Computed values

When trigonal ordered Mg₀.₅Zn₀.₅RhGa (P3̄m1) is calculated with r2SCAN, the ρph(300 K) in the ab plane is 17.01 μΩ cm, the phonon-limited resistivity along the c axis at 300 K is 27.34 μΩ cm, the electron-phonon coupling strength λ is 0.604 and the electronic mean free path ℓ at 300 K is 5.540 nm.